Within PBE0-D3(BJ)//ωB97X-D3(BJ), the gas-phase DI channel e⁻ + ReO3F → 2e⁻ + ReO2F⁺ + O (remark: not checked against measurements) is found to have a 0 K thermochemical threshold energy of 16.02 eV.

the gas-phase DI channel e⁻ + MoHCl3 → 2e⁻ + MoCl3⁺ + H was studied in r2SCAN-D4//ωB97X-D3(BJ) (remark: not checked against measurements), where its 0 K thermochemical threshold energy equals 11.27 eV.

Within r2SCAN-D4//ωB97X-D3(BJ), the gas-phase dissociative ionization e⁻ + c-C4H2F6 → C4H2F5⁺ (SMILES F[C]1CC(F)(F)C1(F)F) + F + 2 e⁻ (parent molecule: 1,1,2,2,3,3-hexafluorocyclobutane) is found to have a 0 K thermochemical threshold energy of 13.83 eV.

Within r2SCAN-D4//ωB97X-D3(BJ), the gas-phase dissociative electron attachment e⁻ + BH3 → BH2 + H⁻ (remark: not checked against measurements) is found to have a 0 K thermochemical threshold energy of 3.60 eV.

the gas-phase dissociative ionization e⁻ + PtMe → Pt + CH3⁺ + 2 e⁻ was studied in PBE0-D3(BJ)//ωB97X-D3(BJ) (remark: not checked against measurements; a ground state's spin is unsure), where its 0 K thermochemical threshold energy equals 12.96 eV.

Within ωB97M-V//ωB97X-D3(BJ), ion-pair production in the gas phase (e + RuF(CO) → Ru(CO)⁺ + F⁻ + e) (remark: not checked against measurements) is found to have a 0 K thermochemical threshold energy of 8.38 eV.

Within ωB97M-V//ωB97X-D3(BJ), the electron-induced cleavage of a free SnF2(OH) molecule into neutral SnF2, the OH⁺ fragment ion and 2 outgoing electrons (remark: not checked against measurements) is found to have a 0 K thermochemical threshold energy of 14.55 eV.

Within ωB97M-V//ωB97X-D3(BJ), the gas-phase ion-pair formation e⁻ + P2 → P⁺ + P⁻ + e⁻ (parent molecule: diphosphorus) (remark: not checked against measurements) is found to have a 0 K thermochemical threshold energy of 14.57 eV.

Within CCSD(T)//ωB97X-D3(BJ), the gas-phase dissociative ionization e⁻ + Ta(O)H → TaH + O⁺ + 2 e⁻ (remark: not checked against measurements; includes a large, rough spin-orbit shift; a ground state's spin is unsure) is found to have a 0 K thermochemical threshold energy of 21.50 eV.

Within CCSD(T)//ωB97X-D3(BJ), the electron-induced cleavage of a free AlCl(NCO) molecule into neutral AlCl, the NCO⁺ fragment ion and 2 outgoing electrons (remark: not checked against measurements) is found to have a 0 K thermochemical threshold energy of 14.81 eV.

Within r2SCAN-D4//ωB97X-D3(BJ), ion-pair production in the gas phase (e + RuOF2 → RuOF⁺ + F⁻ + e) (remark: not checked against measurements) is found to have a 0 K thermochemical threshold energy of 10.47 eV.

ion-pair production in the gas phase (e + RhOBr → RhBr⁺ + O⁻ + e) was studied in r2SCAN-D4//ωB97X-D3(BJ) (remark: not checked against measurements), where its 0 K thermochemical threshold energy equals 11.34 eV.

Within r2SCAN-D4//ωB97X-D3(BJ), the process TiCl(NH2)2(g) + e⁻ → Ti(NH2)2(g) + Cl⁺(g) + 2e⁻ (remark: not checked against measurements) is found to have a 0 K thermochemical threshold energy of 18.15 eV.

dissociative electron attachment to gas-phase TeI4 yielding I⁻ and TeI3 was studied in CCSD(T)//ωB97X-D3(BJ) (remark: not checked against measurements), where its 0 K thermochemical threshold energy equals -1.93 eV.

Within B2GP-PLYP-D3(BJ)//ωB97X-D3(BJ), PCl2⁻ formation through loss of neutral SH in DEA to gaseous PCl2(SH) (remark: not checked against measurements) is found to have a 0 K thermochemical threshold energy of 1.03 eV.

Within PBE0-D3(BJ)//ωB97X-D3(BJ), the gas-phase dissociative electron attachment e⁻ + AlMe(OMe)2 → Al(OMe)2 + CH3⁻ (remark: not checked against measurements) is found to have a 0 K thermochemical threshold energy of 3.53 eV.

Within CCSD(T)//ωB97X-D3(BJ), the gas-phase dissociative electron attachment e⁻ + NiCpH → NiH⁻ + Cp (remark: not checked against measurements; a ground state's spin is unsure) is found to have a 0 K thermochemical threshold energy of 2.71 eV.

Within ωB97M-V//ωB97X-D3(BJ), the gas-phase dissociative ionization e⁻ + TeCl(NEtMe) → TeCl + NEtMe⁺ (rearranged) + 2 e⁻ (remark: not checked against measurements) is found to have a 0 K thermochemical threshold energy of 7.09 eV.

Within B2GP-PLYP-D3(BJ)//ωB97X-D3(BJ), the gas-phase dissociative electron attachment e⁻ + Ru(Me-amd)2(CO)2 → Ru(Me-amd)2(CO)⁻ (rearranged) + CO (Me-amd: N,N'-dimethylacetamidinato) (remark: not checked against measurements) is found to have a 0 K thermochemical threshold energy of 1.01 eV.

Within CCSD(T)//ωB97X-D3(BJ), the gas-phase dissociative electron attachment e⁻ + InMe(PH3) → In(PH3)⁻ + CH3 (remark: not checked against measurements) is found to have a 0 K thermochemical threshold energy of 1.93 eV.

Within CCSD(T)//ωB97X-D3(BJ), the dissociative attachment process e + InF2Br → F + InFBr⁻ in the gas phase (remark: not checked against measurements) is found to have a 0 K thermochemical threshold energy of 1.18 eV.

Within B2GP-PLYP-D3(BJ)//ωB97X-D3(BJ), the gas-phase dissociative electron attachment e⁻ + SiCl3(NMe2) → SiCl3 + NMe2⁻ (remark: not checked against measurements) is found to have a 0 K thermochemical threshold energy of 3.70 eV.

the gas-phase ion-pair formation e⁻ + NH2Cl → NHCl⁺ + H⁻ + e⁻ was studied in r2SCAN-D4//ωB97X-D3(BJ) (remark: not checked against measurements; a ground state's spin is unsure), where its 0 K thermochemical threshold energy equals 13.32 eV.

Within ωB97M-V//ωB97X-D3(BJ), the gas-phase dissociative electron attachment e⁻ + HfCp(NH2)3 → Hf(NH2)3 + Cp⁻ (remark: not checked against measurements) is found to have a 0 K thermochemical threshold energy of 2.62 eV.

Within PBE0-D3(BJ)//ωB97X-D3(BJ), the gas-phase dissociative ionization e⁻ + HfF(NMe2)2 → HfF(NMe2)⁺ + NMe2 + 2 e⁻ (remark: not checked against measurements) is found to have a 0 K thermochemical threshold energy of 10.20 eV.

the gas-phase dissociative ionization e⁻ + AsH(OH) → AsH + OH⁺ + 2 e⁻ was studied in B2GP-PLYP-D3(BJ)//ωB97X-D3(BJ) (remark: not checked against measurements), where its 0 K thermochemical threshold energy equals 16.17 eV.

the gas-phase ion-pair formation e⁻ + SeMe(SiH3) → SeMe⁻ + SiH3⁺ + e⁻ was studied in PBE0-D3(BJ)//ωB97X-D3(BJ) (remark: not checked against measurements), where its 0 K thermochemical threshold energy equals 9.65 eV.

Within ωB97M-V//ωB97X-D3(BJ), ion-pair production in the gas phase (e + MoF5Cl → MoF5⁺ + Cl⁻ + e) (remark: not checked against measurements) is found to have a 0 K thermochemical threshold energy of 8.46 eV.

the gas-phase dissociative ionization e⁻ + GeCl3(dmp) → GeCl3 + dmp⁺ (rearranged) + 2 e⁻ (dmp: 3-dimethylaminopropyl) was studied in B2GP-PLYP-D3(BJ)//ωB97X-D3(BJ) (remark: not checked against measurements), where its 0 K thermochemical threshold energy equals 8.36 eV.

Within ωB97M-V//ωB97X-D3(BJ), the reaction Se(NH2)2(g) + e⁻ → Se(NH2)(g) + NH2⁻(g) (remark: not checked against measurements) is found to have a 0 K thermochemical threshold energy of 1.62 eV.

the gas-phase dissociative electron attachment e⁻ + VCp → V + Cp⁻ was studied in PBE0-D3(BJ)//ωB97X-D3(BJ) (remark: not checked against measurements; a ground state's spin is unsure), where its 0 K thermochemical threshold energy equals 2.18 eV.

the gas-phase ion-pair formation e⁻ + ZnMeEt → ZnEt⁺ + CH3⁻ + e⁻ was studied in PBE0-D3(BJ)//ωB97X-D3(BJ) (remark: not checked against measurements), where its 0 K thermochemical threshold energy equals 10.03 eV.